Computed values

Within r2SCAN+rVV10, L21 Co$_{2}$TaAl is found to have a volume per atom of 13 Å^3/atom.
CdGaTe2I in Cm was studied in r2SCAN+rVV10, where its enthalpy of formation equals -0.5 eV atom⁻¹.
Within PBEsol, C38-type MnAlGe is found to have a modulus of rigidity of 59 GPa and a Young modulus of 155 GPa.
Within r²SCAN, a LaCoB$_{4}$(0 2 1) slab in Pbam is found to have a workfunction of 3.4 eV.
CaV$_{4}$CoInSi in Cmcm was studied in r²SCAN, where its maximum atomic magnetic moment μ$_{max}$ equals 1.37 Bohr magnetons, its J$_{s}$ equals 0.03 T and its absolute spin polarisation at the Fermi level equals 6 %.
Within r²SCAN, Zr$_{2}$VMn$_{3}$ in P6$_{3}$/mmc (remark: the magnetic order is undecided) is found to have a maximum atomic magnetic moment μ$_{max}$ of 2.99 Bohr magnetons, a J$_{s}$ of 0.47 T and an absolute spin polarisation at the Fermi level of 22 %.
La4GdO7 in R-3m was studied in r²SCAN, where its ρ equals 6.98 g/cc, its energy relative to the most stable decomposition products equals 97 meV atom⁻¹ and its cohesion energy equals 6.79 eV atom⁻¹.
Within r²SCAN, Na2CoAlO4 in P2/m is found to have a modulus of rigidity of 108 GPa and a Young modulus of 263 GPa.
Within r²SCAN, a MnCr$_{2}$VTe$_{6}$(0 0 1) slab in I4$_{1}$/amd is found to have a surface energy per unit area of 0.3 J/m2.
Within r²SCAN, K2Na2CdP2 in R-3m is found to have a volume per atom of 31 Å^3/atom.
Cu$_{5}$Te$_{2}$F in P4/mmm was studied in r2SCAN+rVV10, where its net magnetic moment μ equals 0.0 Bohr magnetons per atom.
Within r2SCAN+U, NiSbO$_{3}$ in R$\bar{3}$ is found to have a modulus of rigidity of 88 GPa and a Young modulus of 221 GPa.
Within r²SCAN, Fe$_{3}$CoB$_{3}$ in Pnma is found to have a maximum atomic magnetic moment μ$_{max}$ of 2.38 Bohr magnetons, a J$_{s}$ of 1.38 T, an absolute spin polarisation at the Fermi level of 34 % and an energy of the lowest non-ferromagnetic order relative to the ferromagnetic state of 19 meV per magnetic atom.
CuMoF$_{5}$ in C2/c was studied in r2SCAN+U, where its net magnetic moment μ equals 0.0 Bohr magnetons per atom.
Within r²SCAN, the (112) surface of Ba2Mn2O5 in C2 (remark: may be polar) is found to have a surface energy per unit area of 1.0 J/m2.
PdGeSb2S6 in C2/m was studied in r2SCAN+rVV10, where its ρ equals 4.13 g/cc, its energy relative to the most stable decomposition products equals 45 meV atom⁻¹ and its cohesion energy equals 3.58 eV atom⁻¹.